Simulation summary

When parkerite-type Bi2Rh3Se2 is calculated with BLYP (remark: doubtful: it includes the strain energy of another functional's geometry), the formation energy is -0.18 eV per atom.

We ran PBEsol on strontium gallium niobium oxide (Sr2GaNbO6) (space group I4/m, no. 87) and found that its formation energy is -2.83 eV per atom.

We ran PET-OMat-S (machine-learned potential) on Cd2HgZn2S5 (space group Cm) and found that its formation energy is -0.60 eV per atom.

We ran LDA on Mg2CdSe3 (space group Cc) (remark: doubtful: it includes the strain energy of another functional's geometry) and found that its formation energy is -1.03 eV per atom.

When SrCuO6I (space group P312) is calculated with SevenNet-l3i5 (machine-learned potential), the formation energy is -1.06 eV per atom.

When CaMgP2Te5Se (space group P1) is calculated with MACE-MPA-0+D3(BJ) (machine-learned potential), the formation energy is -0.47 eV per atom.

When PbGeSe3 (space group P2/m) is calculated with SCAN+rVV10 (remark: doubtful: it includes the strain energy of another functional's geometry), the formation energy is -0.18 eV per atom.

When Fe5Co2Ni5 (space group C2/m) is calculated with PBEsol, the formation energy is -0.01 eV per atom.

When Nb4TeS5 (space group Cm) is calculated with SCAN+rVV10 (remark: doubtful: it includes the strain energy of another functional's geometry), the formation energy is -1.10 eV per atom.

When half-Heusler NiSbSc is calculated with LAK (remark: doubtful: it includes the strain energy of another functional's geometry), the formation energy is -0.85 eV per atom.

We ran PET-MAD-S 1.6 (machine-learned potential) on calcium gold antimonide (CaAuSb) (space group P6_3mc, no. 186) and found that its formation energy is -0.91 eV per atom.

We ran PET-MAD-S 1.6 (machine-learned potential) on intermetallic MoIr6Ga (space group P4/mmm, no. 123) and found that its formation energy is -0.29 eV per atom.